{"formula": "CoCdMgAs2O8", "sg": "No. 1", "case": "(001)-plane biaxial strain: +1.6%", "xc": "DFT (PBEsol)", "largest atomic spin magnetic moment [Bohr magnetons]": 2.577, "strain energy [meV per atom]": 2.739, "avg. in-plane stress (+ = tension) [GPa]": 2.412}
{"formula": "SrRuTeO6", "sg": "P312", "xc": "DFT-LDA", "largest atomic spin magnetic moment [Bohr magnetons]": 1.422}
{"formula": "MoPO5", "sg": "No. 15", "case": "pressure: 4 GPa", "xc": "DFT (r2SCAN)", "remark": "doubtful: two programs disagree under PBEsol", "largest atomic spin magnetic moment [Bohr magnetons]": 0.946}
{"formula": "MgVF5", "sg": "C2/c", "case": "on the lattice of MgInF5", "xc": "Hartree-Fock", "largest atomic spin magnetic moment [Bohr magnetons]": 1.905}